Calculated properties

Calculations on a Rh-on-Si substitution in beta-Si3N4 (charge -1, spin 1, about C1 symmetry, nucleus: Rh with 4 N at 1.91 to 2.05 Å, part of the defect and with the most spin) with PBEsol on HSE06 geometries (remark: transition-metal guests' couplings missed their lab check; the orbital term is left out, and may be large) yield a Fermi contact hyperfine coupling of ¹⁰³Rh of 20.0 MHz and an anisotropic ¹⁰³Rh hyperfine constant b (A∥ = a + 2b) of 15.7 MHz.